DFT results

monoclinic HfO$_2$, $\mathrm{Ti_{i}}$ center, spin magnetic moments of 1 and 0 μB in charge states +1 and 0, respectively | HSE06 (remark: the spin is unsure; the host also self-traps holes; such energies were too low in their lab check) | vertical emission energy for radiative capture of a hole by the defect in charge state 0: 4.13 eV | vertical optical ionization energy, hole to the valence band, initial charge state +1: 5.70 eV
monoclinic ZrO$_2$ [P2$_1$/c, #14], $\mathrm{Te_{O}}$ center, O site in a shell of 3 Zr, mean radius 2.09 Å, charge states +1 and 0 with net moments of 1 μB and 0 μB respectively | DD-r2SCAN (remark: it has rearranged away from the named sites; one charge is never the lowest (negative U); the host also self-traps holes; such values missed their lab check) | vertical emission energy for radiative capture of a hole by the defect in charge state 0: 2.03 eV | vertical optical ionization energy, hole to the valence band, initial charge state +1: 4.16 eV
Si-I, $\mathrm{Be_{i}}$ center, total magnetization (μB): 1 for q = +1, 0 for q = 0, metastable minimum for q = 0 | DD-r2SCAN (remark: such values missed their lab check) | vertical emission energy for recombination of a conduction band electron with the defect in charge state +1: 0.18 eV | vertical excitation energy from the defect level to the CBM, initial charge state 0: 0.27 eV | vertical emission energy for radiative capture of a hole by the defect in charge state 0: 0.87 eV | vertical optical ionization energy, hole to the valence band, initial charge state +1: 0.96 eV
low quartz (SiO$_2$), $\mathrm{Vac_{O}}$-$\mathrm{Vac_{Si}}$ associate, total magnetization (μB): 0 for q = +2, 1 for q = +1, metastable minimum for q = +2 | DD-r2SCAN (remark: a lower electronic state was found; it has rearranged away from the named sites; one charge is never the lowest (negative U); an unsure charge correction; such values missed their lab check) | vertical emission energy for recombination of a conduction band electron with the defect in charge state +2: 3.76 eV | vertical optical ionization energy, hole to the valence band, initial charge state +2: 6.82 eV
monoclinic Ga$_2$O$_3$, $\mathrm{Vac_{O}}$ center, 4-fold Ga-coordinated O site, mean distance 2.01 Å, total magnetic moment 0 μB for q = +2 and 1 μB for q = +1, metastable configuration for q = +1 | DD-r2SCAN (remark: one charge is never the lowest (negative U); the host also self-traps holes; such values missed their lab check) | vertical emission energy for radiative capture of a hole by the defect in charge state +1: 3.43 eV
β-Si$_3$N$_4$, $\mathrm{P_{N}}$ center, 3-fold Si-coordinated N site, mean distance 1.74 Å, total magnetic moment 1 μB for q = +1 and 0 μB for q = 0, metastable configuration for q = +1 | r²SCAN (remark: one charge is never the lowest (negative U); such energies were too low in their lab check) | vertical emission energy for recombination of a conduction band electron with the defect in charge state +1: 3.65 eV | vertical optical ionization energy, hole to the valence band, initial charge state +1: 1.33 eV
alpha-Al$_2$O$_3$, $\mathrm{H_{i}}$ center, spin magnetic moments of 1 and 0 μB in charge states 0 and -1, respectively | HISS (remark: one charge is never the lowest (negative U); such values missed their lab check) | vertical emission energy for recombination of a conduction band electron with the defect in charge state 0: 1.24 eV | vertical excitation energy from the defect level to the CBM, initial charge state -1: 6.61 eV | vertical emission energy for radiative capture of a hole by the defect in charge state -1: 2.83 eV | vertical optical ionization energy, hole to the valence band, initial charge state 0: 8.20 eV
4H-SiC [P6$_3$mc, #186], $\mathrm{Fe_{i}}$ center, total magnetization (μB): 2 for q = +2, 3 for q = +1, metastable minimum for q = +2 | HISS (remark: a lower electronic state was found; such values missed their lab check) | vertical emission energy for recombination of a conduction band electron with the defect in charge state +2: 2.72 eV | vertical excitation energy from the defect level to the CBM, initial charge state +1: 3.65 eV | vertical optical ionization energy, hole to the valence band, initial charge state +2: 0.96 eV
wurtzite GaN [P6$_3$mc, #186], $\mathrm{Sb_{N}}$ center, spin magnetic moments of 2 and 1 μB in charge states +2 and +1, respectively | HISS (remark: the spin is unsure; such values missed their lab check) | vertical emission energy for recombination of a conduction band electron with the defect in charge state +2: 2.70 eV | vertical excitation energy from the defect level to the CBM, initial charge state +1: 3.81 eV | vertical emission energy for radiative capture of a hole by the defect in charge state +1: 0.25 eV | vertical optical ionization energy, hole to the valence band, initial charge state +2: 1.35 eV